Relaxed structures from a DFT study of Si on Al's site at the Al core of the 90° Shockley partial in AlAs (F-43m)

They can include metastable forms and reference structures, such as a clean host or a free molecule. Learned potentials proposed many of the starting structures, and made any amorphous part.

The defect in the dipole's cell (Al287As288Si, charge +1), relaxed in r2SCAN:
576
Lattice="19.6482 -19.728 0.0167 22.0094 19.728 -0.0284 0 0 16.0645" pbc="T T T"
Al 22.729 -16.02 0.012
As 15.679 -13.554 0.011
Al 18.007 -12.732 0.011
As 10.991 -10.264 0.025
As 17.979 -10.268 0.009
Al 20.302 -9.449 0.006
As 20.342 -6.986 0.008
As 27.23 -7.002 0.002
Al 22.662 -6.16 0.003
Al 29.539 -6.219 0.023
Al 8.618 -6.122 0.022
Al 15.722 -6.149 0.001
As 29.606 -3.75 0.019
As 36.278 -3.8 -0.007
As 8.528 -3.656 0.022
As 15.856 -3.692 -0.002
As 22.795 -3.696 0.002
Al 3.814 -2.865 0.012
Al 18.219 -2.87 0.002
As 18.585 -0.427 -0.002
Al 1.108 0.419 0.009
Al 7.905 0.427 0.035
As 35.474 2.833 0.01
As 21.2 2.876 -0.004
Al 23.529 3.716 -0.006
Al 37.799 3.711 -0.014
Al 16.696 3.757 -0.001
As 30.653 6.119 0.04
As 16.754 6.196 0.007
As 23.638 6.174 0
Al 19.052 7.002 0
Al 25.968 6.991 0.006
Al 32.99 6.974 0.006
As 12.154 9.414 -0.013
As 19.067 9.453 0.007
As 26.004 9.456 0.002
Al 14.457 10.211 0.028
Al 21.368 10.283 -0.003
Al 28.331 10.283 0.014
As 21.325 12.743 -0.007
As 28.305 12.752 -0.003
Al 16.72 13.479 -0.002
Al 23.632 13.567 -0.01
As 23.513 16.028 -0.023
Al 18.885 16.828 -0.022
As 3.454 -0.414 0.063
Al 30.637 3.636 0.101
As 14.43 12.658 0.074
Al 31.922 -3.022 0.231
Al 13.998 0.605 0.247
As 32.477 -0.612 0.745
Al 11.666 0.618 1.328
As 12.256 -3.563 1.847
As 34.781 -0.618 1.751
Al 12.191 -6.056 1.949
As 28.852 -0.474 1.944
Al 24.374 0.429 1.937
As 10.97 2.928 1.911
As 16.977 -16.841 2.013
Al 19.291 -16.013 2.017
As 19.173 -13.556 2.016
As 26.063 -13.522 1.989
Al 14.479 -12.757 2.021
Al 21.484 -12.734 2.015
As 14.476 -10.274 2.016
As 21.452 -10.276 2.012
As 28.34 -10.285 1.991
Al 30.653 -9.529 2.008
Al 9.83 -9.398 2.036
Al 16.814 -9.446 2.018
Al 23.758 -9.447 2.011
As 30.644 -7.095 2.015
As 16.858 -6.976 2.023
As 23.79 -6.991 2.01
As 9.844 -6.903 2.026
Al 19.197 -6.16 2.017
Al 26.099 -6.185 2.007
As 5.034 -3.669 2.027
As 19.333 -3.696 2.022
As 26.198 -3.723 2.002
Al 35.151 -3.051 2.018
Al 21.674 -2.86 2.006
Al 28.504 -2.934 2.018
Al 14.706 -2.816 1.986
As 22.023 -0.409 1.991
Al 17.549 0.411 2.036
Al 39.324 0.434 1.967
As 4.221 2.868 1.999
As 17.77 2.87 2.008
As 24.697 2.879 1.993
Al 34.199 3.589 2.022
Al 20.074 3.706 2.009
Al 27.063 3.683 2.004
Al 6.475 3.763 1.975
Al 13.237 3.798 1.97
As 34.15 6.086 2.005
As 13.297 6.23 2.004
As 20.179 6.164 2.009
As 27.143 6.153 2.01
Al 8.715 7.002 1.95
Al 15.607 6.987 2.015
Al 22.489 7.001 2.009
As 15.613 9.429 2.032
As 22.523 9.463 2.007
As 29.517 9.451 2.022
Al 17.909 10.251 2.016
Al 24.84 10.291 2.008
As 17.869 12.705 2.016
As 24.812 12.756 2.001
Al 20.158 13.547 2.003
Al 27.133 13.593 2.007
As 20.039 16.006 1.987
Al 22.326 16.85 1.984
As 21.996 19.305 1.981
Al 32.935 -6.312 2.124
Al 7.358 -2.796 2.066
As 15.272 -0.422 2.071
Al 4.651 0.426 2.052
Al 29.488 6.965 2.051
As 7.042 -0.344 2.178
As 31.767 2.784 2.156
As 32.893 -3.875 2.267
Al 31.081 0.414 2.478
As 11.779 -0.388 3.646
Al 11.194 -2.761 3.922
As 38.122 -0.423 3.919
Al 27.703 0.417 3.9
Al 35.742 0.419 3.888
Al 9.862 3.786 3.945
As 20.441 -16.852 4.023
Al 22.739 -16.022 4.028
As 15.678 -13.561 4.025
As 22.629 -13.567 4.021
Al 18.006 -12.737 4.023
Al 24.926 -12.739 4.015
As 10.992 -10.271 4.037
As 17.98 -10.275 4.022
As 24.886 -10.29 4.015
Al 20.303 -9.454 4.02
Al 27.19 -9.498 4.004
Al 13.316 -9.395 4.014
As 27.188 -7.058 4.013
As 20.344 -6.993 4.02
As 13.336 -6.902 3.993
Al 29.502 -6.342 4.022
Al 22.661 -6.163 4.017
Al 15.698 -6.12 4.028
Al 8.683 -6.011 4.037
As 29.494 -3.922 4.008
As 36.286 -3.774 4.049
As 15.801 -3.653 4.038
As 22.789 -3.703 4.013
As 8.713 -3.493 4.042
Al 3.794 -2.874 4.026
Al 18.187 -2.852 4.025
Al 25.106 -2.879 4.007
As 3.451 -0.421 4.014
As 25.402 -0.422 3.979
Al 1.128 0.424 3.996
Al 14.079 0.393 4.035
Al 20.918 0.422 4.03
As 28.215 2.841 4.034
As 14.324 2.863 3.961
As 21.21 2.875 4.013
As 35.454 2.861 4.01
As 7.563 3.012 3.996
Al 16.624 3.688 4.006
Al 23.539 3.711 4.005
Al 37.797 3.705 3.988
As 16.723 6.145 4.02
As 9.859 6.228 3.953
As 23.65 6.175 4.011
Al 12.157 7.015 4.007
Al 19.027 6.972 4.016
Al 25.979 7.002 4.015
Al 32.991 6.965 4.02
As 19.055 9.429 4.019
As 12.151 9.45 4.016
As 26.024 9.475 4.013
Al 14.466 10.205 4.047
Al 21.357 10.269 4.015
Al 28.354 10.32 4.022
As 21.317 12.729 4.01
As 28.361 12.808 4.009
Al 16.723 13.496 4.033
Al 23.623 13.558 4.006
As 23.5 16.017 3.993
Al 18.883 16.851 3.986
As 18.573 -0.409 4.086
As 30.649 6.113 4.083
As 14.45 12.641 4.091
Al 30.623 3.63 4.151
Al 31.704 -3.047 4.269
Al 8.044 0.616 4.28
As 31.191 -0.627 4.803
Al 10.369 0.61 5.37
As 28.877 -0.621 5.781
As 34.809 -0.481 5.927
Al 39.307 0.423 5.938
As 10.984 2.939 5.925
As 16.959 -16.851 6.026
Al 19.28 -16.024 6.031
As 19.166 -13.565 6.033
As 26.063 -13.523 6.036
Al 14.512 -12.714 6.032
Al 21.48 -12.744 6.031
As 21.445 -10.285 6.03
As 28.34 -10.276 6.014
As 14.489 -10.241 6.022
Al 23.752 -9.461 6.023
Al 30.649 -9.504 6.042
Al 9.829 -9.401 6.044
Al 16.826 -9.436 6.028
As 16.868 -6.974 6.023
As 23.776 -7.006 6.026
As 9.841 -6.908 6.041
Al 19.204 -6.159 6.026
Al 26.086 -6.218 6.024
Al 12.187 -6.057 6.022
As 26.16 -3.765 6.022
As 5.009 -3.702 6.025
As 19.34 -3.701 6.022
As 12.246 -3.567 6.019
Al 28.468 -3.042 6.006
Al 21.679 -2.865 6.023
Al 35.127 -2.946 6.038
Al 7.32 -2.812 6.032
As 22.033 -0.417 6.032
Al 24.353 0.441 6.007
As 4.216 2.875 6.024
As 17.742 2.864 6.02
As 24.68 2.888 6.021
Al 13.27 3.729 5.976
Al 20.06 3.694 6.016
Al 27.033 3.706 6.02
Al 6.484 3.758 6.026
As 13.294 6.179 6
As 20.173 6.156 6.022
As 27.133 6.17 6.029
As 34.197 6.166 6.027
Al 8.715 7.009 5.972
Al 15.597 6.972 6.029
Al 22.485 6.989 6.019
As 22.519 9.451 6.021
As 29.511 9.466 6.037
Al 17.911 10.237 6.028
Al 24.836 10.277 6.02
As 17.879 12.688 6.029
As 24.801 12.739 6.013
Al 20.161 13.553 6.016
Al 27.12 13.57 6.011
As 20.041 16.017 5.998
Al 22.33 16.858 6
As 22.015 19.318 5.976
As 30.643 -7.066 6.052
Al 32.944 -6.302 6.11
Al 14.66 -2.793 6.063
As 6.748 -0.413 6.108
Al 4.476 0.415 6.063
Al 17.365 0.42 6.076
Al 34.276 3.701 6.052
Al 29.475 6.987 6.066
As 15.611 9.418 6.052
As 32.911 -3.861 6.197
As 14.969 -0.345 6.192
As 31.945 2.836 6.174
Al 32.596 0.456 6.488
As 10.228 -0.397 7.675
Al 10.838 -2.777 7.933
Al 27.943 0.422 7.917
Al 35.964 0.399 7.887
Al 9.877 3.779 7.928
As 20.435 -16.854 8.042
Al 22.733 -16.022 8.043
As 15.679 -13.553 8.042
As 22.634 -13.562 8.04
Al 18.007 -12.731 8.042
Al 24.923 -12.704 8.032
As 17.979 -10.268 8.039
As 24.9 -10.255 8.034
Al 27.209 -9.458 8.023
Al 13.323 -9.415 8.036
Al 20.302 -9.449 8.037
As 20.342 -6.986 8.038
As 27.231 -7.004 8.034
As 13.362 -6.936 8.016
Al 22.662 -6.16 8.034
Al 15.718 -6.145 8.034
As 36.279 -3.798 8.025
As 15.849 -3.688 8.027
As 22.795 -3.697 8.032
Al 3.817 -2.862 8.042
Al 18.212 -2.869 8.035
Al 25.118 -2.866 8.024
As 18.564 -0.424 8.034
As 25.561 -0.418 7.954
As 38.267 -0.434 7.974
Al 20.891 0.424 8.018
As 35.474 2.833 8.042
As 7.63 2.878 8.003
As 21.195 2.875 8.028
As 28.245 2.862 8.006
As 14.4 3.007 8.014
Al 23.526 3.715 8.027
Al 37.799 3.712 8.018
Al 16.688 3.754 8.031
As 9.855 6.217 7.975
As 16.754 6.195 8.038
As 23.636 6.173 8.032
Al 12.163 6.986 8.005
Al 19.052 7.001 8.033
Al 25.966 6.99 8.038
Al 32.99 6.977 8.038
As 12.157 9.423 8.02
As 19.069 9.453 8.039
As 26.001 9.454 8.034
Al 21.369 10.283 8.029
Al 28.328 10.281 8.046
As 21.326 12.743 8.025
As 28.302 12.748 8.028
Al 16.722 13.482 8.03
Al 23.633 13.568 8.021
As 23.515 16.029 8.009
Al 18.886 16.829 8.01
As 10.99 -10.261 8.056
Al 29.54 -6.219 8.055
Al 8.612 -6.123 8.051
As 29.606 -3.751 8.051
As 8.522 -3.664 8.051
As 3.454 -0.413 8.113
Al 1.109 0.419 8.051
Al 7.939 0.408 8.064
Al 30.637 3.637 8.132
As 30.653 6.12 8.072
Al 14.46 10.217 8.06
As 14.432 12.662 8.107
Al 31.923 -3.022 8.263
Al 13.968 0.613 8.303
As 32.477 -0.612 8.776
Al 11.626 0.635 9.396
As 34.781 -0.618 9.783
As 12.252 -3.538 9.906
As 10.968 2.959 9.935
As 16.977 -16.841 10.045
Al 19.29 -16.012 10.049
As 19.173 -13.555 10.047
As 26.068 -13.533 10.026
Al 21.483 -12.734 10.044
As 14.476 -10.273 10.046
As 21.452 -10.275 10.043
As 28.338 -10.278 10.028
Al 30.654 -9.527 10.041
Al 16.815 -9.447 10.049
Al 23.758 -9.447 10.041
As 30.645 -7.093 10.049
As 23.791 -6.991 10.041
Al 19.197 -6.161 10.047
Al 26.1 -6.186 10.038
Al 12.19 -6.04 9.997
As 26.199 -3.723 10.033
Al 21.675 -2.86 10.036
Al 28.505 -2.935 10.049
Al 14.709 -2.824 10.023
As 28.853 -0.475 9.975
As 22.022 -0.41 10.018
Al 24.374 0.429 9.967
Al 39.32 0.434 10.001
As 4.23 2.87 10.033
As 17.767 2.867 10.04
As 24.697 2.879 10.024
Al 6.49 3.749 9.984
Al 20.072 3.705 10.041
Al 27.063 3.684 10.035
Al 13.24 3.808 9.992
As 34.15 6.086 10.036
As 13.299 6.238 10.034
As 20.178 6.163 10.043
As 27.143 6.153 10.042
Al 8.712 7.013 9.981
Al 15.61 6.99 10.045
Al 22.488 7 10.041
As 22.523 9.463 10.04
Al 17.911 10.253 10.047
Al 24.841 10.291 10.041
As 17.869 12.706 10.049
As 24.813 12.758 10.033
Al 20.159 13.547 10.035
Al 27.135 13.596 10.037
As 20.039 16.006 10.02
Al 22.326 16.849 10.015
As 21.99 19.304 10.016
Al 14.479 -12.757 10.052
Al 9.831 -9.397 10.068
As 16.858 -6.977 10.052
As 9.845 -6.9 10.057
As 5.037 -3.664 10.059
As 19.335 -3.697 10.05
Al 35.151 -3.05 10.051
Al 7.363 -2.794 10.092
As 15.245 -0.426 10.12
Al 4.663 0.429 10.097
Al 17.533 0.408 10.079
Al 34.199 3.59 10.054
Al 29.488 6.965 10.083
As 15.615 9.432 10.064
As 29.517 9.452 10.055
Al 32.935 -6.311 10.156
As 7.073 -0.334 10.232
As 31.767 2.784 10.187
As 32.893 -3.874 10.299
Al 31.082 0.413 10.51
As 11.729 -0.342 11.783
Al 27.704 0.417 11.931
Al 35.739 0.419 11.921
Al 9.863 3.816 11.942
Al 24.923 -12.738 12.042
As 24.885 -10.289 12.047
Al 27.188 -9.495 12.039
Al 13.318 -9.4 12.046
As 27.187 -7.056 12.047
As 20.345 -6.994 12.05
As 13.341 -6.906 12.025
Al 22.661 -6.162 12.047
As 29.493 -3.921 12.041
As 22.79 -3.703 12.043
Al 25.107 -2.879 12.038
Al 11.166 -2.764 11.98
As 3.447 -0.421 12.045
As 25.403 -0.422 12.009
As 38.117 -0.423 11.951
Al 1.123 0.425 12.028
As 14.327 2.87 11.986
As 21.212 2.875 12.044
As 35.453 2.861 12.042
As 7.577 3.023 12.036
Al 16.633 3.69 12.039
Al 23.541 3.712 12.036
Al 37.795 3.704 12.019
As 9.86 6.245 11.992
As 23.651 6.176 12.043
Al 12.163 7.017 12.038
Al 19.027 6.972 12.049
Al 25.98 7.002 12.047
As 26.024 9.475 12.045
Al 21.356 10.268 12.048
As 21.317 12.729 12.042
As 28.36 12.808 12.041
Al 23.623 13.558 12.038
As 23.5 16.017 12.026
Al 18.881 16.85 12.018
As 20.442 -16.85 12.055
Al 22.74 -16.017 12.055
As 15.677 -13.562 12.055
As 22.627 -13.564 12.052
Al 18.005 -12.738 12.054
As 10.993 -10.272 12.069
As 17.981 -10.276 12.052
Al 20.303 -9.454 12.051
Al 29.502 -6.342 12.056
Al 15.705 -6.128 12.061
Al 8.684 -6.023 12.07
As 36.285 -3.775 12.081
As 15.812 -3.661 12.069
As 8.704 -3.502 12.076
Al 3.794 -2.874 12.056
Al 18.196 -2.856 12.057
As 18.582 -0.413 12.114
Al 14.085 0.413 12.095
Al 20.925 0.422 12.059
As 28.215 2.841 12.066
As 16.721 6.146 12.052
As 30.649 6.113 12.115
Al 32.992 6.964 12.052
As 19.054 9.428 12.051
As 12.152 9.451 12.051
Al 14.467 10.205 12.08
Al 28.354 10.319 12.054
As 14.449 12.64 12.124
Al 16.723 13.495 12.066
Al 30.623 3.63 12.183
Al 31.704 -3.047 12.302
Al 8.031 0.648 12.346
As 31.191 -0.626 12.835
Si 10.326 0.647 13.428
As 28.877 -0.62 13.813
As 10.954 2.906 13.933
As 28.339 -10.274 14.05
As 12.263 -3.578 14.04
Al 28.468 -3.041 14.038
As 34.808 -0.482 13.959
Al 24.358 0.441 14.037
Al 39.302 0.422 13.969
Al 13.286 3.694 14.014
Al 20.066 3.695 14.049
As 13.274 6.15 14.034
Al 8.711 7.012 14.012
As 24.802 12.74 14.045
Al 20.158 13.549 14.048
Al 27.122 13.569 14.045
As 20.039 16.014 14.03
Al 22.327 16.856 14.031
As 22.008 19.316 14.004
As 16.958 -16.851 14.057
Al 19.278 -16.023 14.062
As 19.164 -13.564 14.065
As 26.059 -13.516 14.066
Al 14.513 -12.719 14.064
Al 21.477 -12.742 14.063
As 21.443 -10.283 14.062
As 14.492 -10.248 14.052
Al 23.749 -9.458 14.054
Al 30.649 -9.505 14.076
Al 9.831 -9.405 14.077
Al 16.828 -9.44 14.06
As 30.642 -7.067 14.086
As 16.873 -6.978 14.056
As 23.775 -7.004 14.058
As 9.844 -6.91 14.075
Al 32.944 -6.303 14.143
Al 19.208 -6.161 14.058
Al 26.085 -6.215 14.057
Al 12.193 -6.072 14.054
As 26.159 -3.763 14.055
As 5.006 -3.702 14.058
As 19.345 -3.703 14.055
Al 21.683 -2.865 14.055
Al 35.127 -2.947 14.07
Al 7.32 -2.827 14.066
Al 14.681 -2.8 14.094
As 6.76 -0.418 14.132
As 22.041 -0.418 14.061
Al 4.476 0.424 14.082
Al 17.391 0.418 14.106
As 4.216 2.881 14.053
As 17.748 2.865 14.052
As 24.682 2.889 14.052
Al 27.034 3.707 14.052
Al 34.276 3.7 14.084
Al 6.479 3.771 14.066
As 20.174 6.157 14.055
As 27.134 6.17 14.061
As 34.197 6.164 14.059
Al 15.586 6.955 14.063
Al 22.487 6.99 14.051
Al 29.476 6.986 14.099
As 15.603 9.404 14.084
As 22.52 9.452 14.054
As 29.512 9.466 14.069
Al 17.905 10.23 14.06
Al 24.837 10.277 14.053
As 17.875 12.682 14.061
As 32.91 -3.862 14.23
As 15.001 -0.353 14.218
As 31.944 2.835 14.207
Al 32.595 0.456 14.521
As 10.206 -0.378 15.635
Al 10.853 -2.799 15.934
Al 27.943 0.422 15.95
Al 35.963 0.399 15.92
As 13.37 -6.951 16.043
As 25.561 -0.417 15.987
As 38.266 -0.435 16.007
Al 20.905 0.424 16.049
As 7.608 2.888 16.046
As 28.245 2.862 16.038
Al 9.863 3.751 15.991
As 9.856 6.194 16.001
Al 12.161 6.976 16.044
As 20.433 -16.854 16.072
As 22.63 -13.56 16.071
Al 24.916 -12.697 16.065
As 24.897 -10.249 16.064
Al 27.208 -9.456 16.058
Al 13.326 -9.427 16.066
Al 25.118 -2.864 16.057
As 14.409 3.004 16.053
